AM05 run on BaKSb in No. 194 (remark: without LO-TO splitting) finished: highest zone-center phonon frequency = 138 cm⁻¹
GGA-PBEsol run on Rh4Zr3Mg in No. 166 (remark: without LO-TO splitting) finished: highest zone-center phonon frequency = 275 cm⁻¹